Simulation summary

* SrInBi (space group P3m1): r2SCAN+rVV10 electron effective mass 0.26 m0
* monoclinic CrBiAsO6 (space group C2, no. 5): r2SCAN+U 4s orbital population per As atom (occupied states) 0.7, DOS-weighted average of E − E_VBM over occupied As 4s states -9.75 eV, 4p orbital population per As atom (occupied states) 1.1, DOS-weighted average of E − E_VBM over occupied As 4p states -6.06 eV, 2p orbital population per O atom (occupied states) 4.9, DOS-weighted average of E − E_VBM over occupied O 2p states -3.42 eV
* rhombohedral Sn3ZnSb4 (space group R3m, no. 160): r2SCAN+rVV10 DOS(E_F) 0.17 per eV per atom
* cubic InPdNiSc (space group F-43m, no. 216): r²SCAN nearest-neighbour bond length d(Ni–In) 2.77 Å, nearest-neighbour bond length d(Sc–Ni) 2.77 Å, nearest-neighbour bond length d(Sc–Pd) 2.77 Å
* tetragonal Ba6Rb2Sb5HO (space group I4/mcm, no. 140): r2SCAN+rVV10 cell volume per atom 36.4 Å^3/atom
* orthorhombic CsPrS2O8 (space group Pnna, no. 52): r²SCAN elastic constant C44 15.6 GPa, elastic constant C55 29.8 GPa, elastic constant C66 15.3 GPa
* rhombohedral Dy3CeK4S8 (space group R-3m, no. 166): r2SCAN+rVV10 shifted to the HSE06 gap real part of the refractive index at 589 nm with the electric field perpendicular to c 2.09, refractive index at 589 nm for light polarized along c 1.99
* monoclinic VNa2F6 (space group C2/m, no. 12): r2SCAN+U net spin moment 0.11 Bohr magnetons per atom
* monoclinic Mn3Zr2Ge (space group C2/m, no. 12): r²SCAN 4d orbital population per Zr atom (occupied states) 3.2, band center ε_4d − E_F of occupied Zr states -1.75 eV, 3d orbital population per Mn atom (occupied states) 5.6, band center ε_3d − E_F of occupied Mn states -2.77 eV, 4s orbital population per Ge atom (occupied states) 1.4, band center ε_4s − E_F of occupied Ge states -9.39 eV
* Mg8Mn (space group I4/mmm): r²SCAN formation energy from the elements 0.05 eV per atom
* triclinic Pd3As2O8 (space group P-1, no. 2): r²SCAN elastic constant C24 -8.1 GPa, elastic constant C25 15.0 GPa, elastic constant C26 -64.1 GPa, elastic constant C34 21.3 GPa, elastic constant C35 24.5 GPa, elastic constant C36 -9.5 GPa
* monoclinic Cr3Na5F14 (space group P2_1/c, no. 14): r2SCAN+U average Bader volume of Na 8.6 Å3, average Bader volume of Cr 7.4 Å3, average Bader volume of F 14.7 Å3
* tetragonal In7ZnSr2 (space group P-4m2, no. 115): r²SCAN volume-normalised absorption cross-section of a small spherical particle in water over 400–700 nm 11 μm²/μm³, volume-normalised absorption cross-section of a small spherical particle in water over 700–1350 nm 4.8 μm²/μm³
* monoclinic MgBaSiS4 (space group P2_1/m, no. 11): r²SCAN B/G 1.77, longitudinal speed of sound 4.49 km s⁻¹, transverse speed of sound 2.55 km s⁻¹, average elastic wave velocity v_m 2.83 km s⁻¹, Debye temperature θ_D 293 K, minimum lattice thermal conductivity 0.64 W/m·K
* monoclinic Zn6Rh2Mg (space group C2/m, no. 12): r²SCAN 4d orbital population per Rh atom (occupied states) 8.9, band center ε_4d − E_F of occupied Rh states -2.30 eV, 3d orbital population per Zn atom (occupied states) 10, band center ε_3d − E_F of occupied Zn states -7.61 eV
* tetragonal Ba2KAsO (space group P4/mmm, no. 123): r2SCAN+rVV10 hole effective mass in the ab plane 0.56 m0, effective hole mass along the crystallographic c axis 0.24 m0
* trigonal Bi2CaSr2 (space group P-3m1, no. 164): r2SCAN+rVV10 shifted to the HSE06 gap n(0) 3.23, ε_inf 10.4, RI at 589 nm 3.85, birefringence in the long-wavelength limit 0.019, birefringence at 589 nm 0.064, photon energy hν at the 1 per micron onset of direct absorption 1.19 eV
* orthorhombic BiYbSr2Na3As2 (space group Amm2, no. 38): r2SCAN+rVV10 ε_2^inter(3 eV) 12, ε_2^inter(5 eV) 7.1
* WO(P2O7) (space group C2/m): r2SCAN+rVV10 shear modulus μ 43.6 GPa, E-modulus 107 GPa, Poisson's ratio 0.23, ρ 4.65 g/cm^3, inverse volume compressibility 28.4 GPa, universal anisotropy factor A_U 6.3
* rhombohedral MgTiSnP3O12 (space group R3c, no. 161): r2SCAN+U magnetization 0.052 T
* hexagonal FeNiTe3 (space group P-6c2, no. 188): r²SCAN 3d orbital population per Ni atom (occupied states) 8.9, band center ε_3d − E_F of occupied Ni states -2.14 eV, 3d orbital population per Fe atom (occupied states) 6.7, band center ε_3d − E_F of occupied Fe states -3.13 eV, 5s orbital population per Te atom (occupied states) 1.9, band center ε_5s − E_F of occupied Te states -11.77 eV
* monoclinic CeLi2Cs2O4 (space group C2/m, no. 12): r²SCAN electron effective mass 31.00 m0
* orthorhombic Zn3La3Si2 (space group Cmcm, no. 63): r²SCAN La 5d projected DOS at the Fermi level (states/eV per La atom) 0.96, La 4f projected DOS at the Fermi level (states/eV per La atom) 0.061, Zn 3d projected DOS at the Fermi level (states/eV per Zn atom) 0.011, Si 3p projected DOS at the Fermi level (states/eV per Si atom) 0.14
* monoclinic Zr5O2N5 (space group Cm, no. 8): HSE06 theoretical energy band gap 0.00 eV